Calculations on Mg3Pt2Hg [P4/mmm] with r²SCAN yield a density of states at the Fermi level of 0.26 per eV per atom.